compound; symmetry; theory; result
Ta₂FeSi₂; C2/m, No. 12; DFT-r2SCAN; mean atomic volume 14.0 Å^3/atom
SrNpTaO6; P-31c; DFT-r2SCAN; "absolute value of the spin moment μ_S at the Np site (SOC included) 1.67 Bohr magnetons; total spin moment (SOC included) 1.85 μB per formula unit"
K₂RaTa₂O₇; I4/mmm, No. 139; DFT-r2SCAN; "hull distance 0.0 meV per atom; cohesive energy per atom 6.18 eV/atom; calculated density 7.20 g/cm^3; ΔH_f (incl. SOC) -2.934 eV/atom"
iron carbide; P6₃22, No. 182; DFT-r2SCAN; "average Bader charge of Fe 0.45 e; average Bader charge of C -1.36 e"